Computed values

RPBE gives Fe on Al's site in θ-CuAl2 in I4/mcm (remark: not checked against measurements) a relaxation volume of -5.3 Å3, an on-site magnetic moment of the solute of 2.6 μB, a change in total magnetic moment due to the defect of 2.8 μB, a dE_f/dε for biaxial strain in the (001) plane, tension positive of 9 meV/% and a formation energy change per unit tensile strain under [100] uniaxial stress of 3 meV/%.

HSE06 + Boltzmann transport with a constant mean free path gives BaSn5 in P6/mmm (r2SCAN structure) (remark: not checked against measurements) a relative resistivity change in a transverse magnetic field (orbital effect, averaged over three axes, B times mean free path of 100 T nm) of 4.8 %, a relative resistivity change in a transverse magnetic field (orbital effect, averaged over three axes, B times mean free path of 1000 T nm) of 94 %, a longitudinal orbital MR (three-axis average, field × mean free path = 100 T nm) of 2.2 % and a longitudinal orbital MR (three-axis average, field × mean free path = 1000 T nm) of 23 %.

LAK on r2SCAN geometries gives a Ga atom (with a share of the trapped electrons; neighbours O at 1.86, 1.88 and 1.90 Å; nearest metal Ga at 2.52 Å; 1.61 Å from the defect) at an O vacancy (charge 0; the missing O was bonded to 3 Ga; nearest metals Ga at 1.6 Å, Ga at 1.7 Å, Ga at 2.4 Å, Ga at 2.8 Å and Ga at 3.2 Å) in In-Ga-Zn oxide (amorphous, 1:4:1 metal atomic ratio) (remark: such values missed their lab check; a learned potential made the glass) a ⁷¹Ga quadrupolar coupling constant C_Q of 15.7 MHz and a quadrupolar asymmetry of 0.37.

r2SCAN gives layered hexagonal (held flat) GaN with Mg on 4.17% of the cation sites and Si on 4.17% of the cation sites (stress-free, one quasi-random Ga44Mg2Si2N48 cell) (remark: not checked against measurements) a unit-cell edge length a of 3.303 Å and a cell parameter c of 4.697 Å.

r2SCAN+rVV10 gives antipolar orthorhombic (Pbca) ZrO2 with Mg on 3.12% of the cation sites and compensating vacancies on 1.56% of the O sites (clamped to the polar phase's (111) plane at +2% biaxial strain, in its own lowest orientation, one quasi-random Zr31MgO63 cell) an average QTAIM atomic charge of Mg of 1.77 e, an average QTAIM atomic charge of Zr of 2.69 e and an average QTAIM atomic charge of O of -1.35 e.

r2SCAN + T-matrix and Boltzmann transport predicts that a Rh-for-In substitution (RhIn) in bixbyite In2O3 in Ia-3, no. 206 (S6 site of the In sublattice, no net charge, 1x10^20 defects per cm^3) (remark: this method missed its lab check) has a lattice thermal conductivity at room temperature with a boundary scattering length of 20 nm of 3.68 W/m-K, a lattice thermal conductivity at room temperature with a boundary scattering length of 100 nm of 6.17 W/m-K and a lattice thermal conductivity at room temperature with a boundary scattering length of 1000 nm of 10.4 W/m-K.

HISS predicts that an unsaturated As bond with As, Ga and In back-bonds, one each, near the interface of Al2O3 on As-terminated In0.5Ga0.5As(001) (within In0.5Ga0.5As at 1.3 Å from interface 2, formed by Al2O3 and the lower In0.5Ga0.5As(001) surface terminated by arsenic) (remark: one site in one model; one charge is only metastable; the same calculation in HSE06 failed its lab check on Si and SiC) has an Et − Ev (0/-1), In0.5Ga0.5As of -0.04 eV.

r2SCAN+rVV10 gives the reaction H2(g) + Cl* → H* + HCl(g) (exchange with a surface group; the two bonds swap partners) at a surface Si atom on strained Si0.5Ge0.5(001)-(2×1):Cl, lattice-matched in plane to Si (strain −2.0%) (2.36 nm² surface cell) (remark: one random arrangement of the alloy) a difference in zero-point energy between the transition state and the adsorbed state of 0.04 eV, a zero-point vibrational energy (ZPVE) correction to the TS energy, relative to the separated reactants of 0.08 eV, a ZPE correction to the adsorption energy of the unreacted adsorbed state of 0.04 eV and a zero-point energy correction to the reaction energy from the separated reactants to the separated products of 0.08 eV.

r2SCAN gives a Ga atom (neighbours O at 1.82, 1.83 and 1.90 Å; H at 1.63 Å; nearest metal In at 3.04 Å; 1.63 Å from the defect) at an O vacancy holding one H (charge 0; as H on metal; the missing O was bonded to 2 In and 1 Ga; nearest metals In at 1.7 Å, In at 2.0 Å, Ga at 2.2 Å, Zn at 3.4 Å and Zn at 3.5 Å) in In-Ga-Zn oxide (amorphous, 1:3:2 metal atomic ratio) (remark: not checked against measurements; a learned potential made the glass; this method's Ga and In couplings were 30 to 70% too small in two measured radicals; the isotropic part lacks core polarization; this form is never the stable one in HSE06) a ⁶⁹Ga Fermi-contact hyperfine constant of 161 MHz, a principal hyperfine parameter Aii(⁶⁹Ga), smallest by absolute value of 145 MHz, an intermediate-magnitude ⁶⁹Ga A-tensor principal component of 147 MHz and a principal ⁶⁹Ga hyperfine coupling constant of largest magnitude of 190 MHz.

r2SCAN predicts that Al segregated at the Σ5 (310)[001] symmetric tilt grain boundary in fcc Ir (substitutional at an Ir site 2.3 Å from the GB plane, one solute per 0.94 nm²) (remark: this method missed its lab check) has a solute segregation energy, referenced to a substitutional site in bulk Ir (negative values favour segregation) of 0.00 eV.

PBE0-D3(BJ)//ωB97X-D3(BJ) predicts that the gas-phase dissociative ionization e⁻ + SiF3(Me-amd) → SiF2(Me-amd) + F⁺ + 2 e⁻ (Me-amd: N,N'-dimethylacetamidinato) (remark: not checked against measurements) has a 0 K thermochemical threshold energy of 24.09 eV.

RPBE//rev-vdW-DF2 predicts that an adlayer of C6H6 on Al-terminated γ-TiAl(110) (surface cell area 1.37 nm²) (remark: not checked against measurements; at best metastable in rev-vdW-DF2; a forced packing, past saturation) has a ΔE_ads per adsorbate (mean, 4.4 nm^-2, negative = exothermic) of 2.60 eV.

DD-PBE0 on HSE06 geometries predicts that a Si-on-N antisite defect (SiN) in beta-N4Si3 (charge 0, spin 1/2, on the N site with 3 Si at a mean 1.73 Å, about C3h symmetry, nucleus: N with 3 Si at 1.76 Å, 2.83 Å from the atom with the most spin, mean of 2 alike) (remark: this charge is never the stable one) has a ¹⁴N isotropic hyperfine coupling constant of 22.1 MHz, a ¹⁴N anisotropic hyperfine constant b (A∥ = a + 2b) of 4.54 MHz, a ¹⁴N NQCC of -2.23 MHz and a Voronoi spin population of the atom of 0.097 electrons.

scalar-relativistic ωB97M-V predicts that an isolated neutral Rb–Au atom pair (lowest-energy state found, with respect to the isolated atoms) (remark: not checked against measurements) has an interaction energy at a separation of 0.35 Å of 9940.4 eV, an interaction energy at a separation of 0.4 Å of 6857.3 eV, an interaction energy at a separation of 0.45 Å of 4827.7 eV, an interaction energy at a separation of 0.5 Å of 3428.7 eV, an interaction energy at a separation of 0.6 Å of 1839.0 eV and an interaction energy at a separation of 0.7 Å of 1069.5 eV.

r2SCAN-D4//ωB97X-D3(BJ) gives the gas-phase dissociative electron attachment e⁻ + AlCl2(SMe) → AlCl2⁻ + SMe (remark: not checked against measurements) a 0 K thermochemical threshold energy of 1.53 eV.

CCSD(T)//ωB97X-D3(BJ) predicts that gaseous SiOCl(OH) (name: chloro(hydroxo)oxosilicon) (remark: not checked against measurements) has an IP_vert of 11.26 eV, an IP_ad of 10.63 eV, an EA_v of 0.22 eV, an adiabatic EA of 1.20 eV and an anion vertical electron detachment energy (VEDE) of 2.55 eV.